Simulation summary

compound & space group & system & theory & remark & result \\
\hline
cubic yttrium sesquioxide & Ia$\bar{3}$, cubic & complex of a Si-on-Y substitution and an Al-on-Y substitution, charge -1, C1 symmetry, further mode above the host's phonon bands: the only one, largest on an O with 3 Y as neighbours & r2SCAN & the structure may be metastable in r2SCAN & ν$_{harm}$ 656 cm⁻¹ \\
amorphous In-Ga-Zn-O (In:Ga:Zn = 2:1:3) & - & O atom (bonded to 1 In and 3 Zn; 3.64 Å from the defect) at interstitial H (charge -1; as H on metal; nearest metals Zn at 1.6 Å, Zn at 1.9 Å, Zn at 2.8 Å, Zn at 3.0 Å and In at 3.1 Å) & LAK on r2SCAN geometries & such values missed their lab check; a learned potential made the glass; the structure isn't a minimum in HSE06; usually not the lowest form at this charge & ¹⁷O quadrupolar coupling constant C_Q 2.21 MHz \\
W self-diffusion along the Σ7 (321)[-111] symmetric tilt grain boundary in bcc W & - & - & RPBE & the same calculation in r2SCAN missed its lab check & W vacancy formation energy 2.05 eV; W self-interstitial atom formation energy 2.17 eV \\
[Fe(H$_{2}$O)$_{6}$]³⁺ + CN⁻ ⇌ [Fe(CN)(H$_{2}$O)$_{5}$]²⁺ + H$_{2}$O in water & - & ligand, in any protonation state: cyanide & LC-ωPBE-D3(BJ)/SMD//B3LYP-D4 with no outer waters & the same calculation in ωB97M-V/SMD missed its lab check; the method's mean absolute error on like measurements is 8.8 log units & log10 K$_{assoc}$ at T = 25 °C 14.3 \\